First-principles data

HSE06 on r2SCAN+rVV10 geometries gives a stack of α-In2Se3 (fourfold side down), α-In2Se3 (fourfold side down) and α-In2Se3 (fourfold side up) (bottom to top) in AbBcA CaAbC BaCcB stacking (sites lettered from the bottom, anions in capitals) (remark: not checked against measurements; rough, as the gap is nearly or fully closed) a computed E_gap of 0.1 eV.
B2GP-PLYP-D3(BJ)//ωB97X-D3(BJ) gives gaseous AlH2Br (name: bromodihydridoaluminium) a vertical ionization energy of 10.73 eV and a first adiabatic ionization energy of 10.37 eV.